DFT results

## SiC (polytype 3C, space group F-43m, dopant V, Si-site dopant occupancy 3.12%, concentration 1.5×10²¹ cm⁻³), neutral dopants in a periodic supercell, lattice constants fixed at the undoped r2SCAN values, -42m site symmetry, without SOC
HSE06 on r2SCAN geometries results
remark: not checked against measurements; another form is close in energy, and other methods may prefer it
theoretical average energy of the spin-majority V d gap state, referenced to the valence-band maximum: 0.48 eV
theoretical low-energy edge of the majority-spin vanadium d level in the forbidden gap, referenced to the valence band top: 0.48 eV
theoretical top of the majority-spin V d impurity band in the band gap, measured from the valence band maximum: 0.48 eV
occupancy of the majority-spin V d-like gap state: 100 %
localisation on the V atom of the majority-spin in-gap V d band: 70 %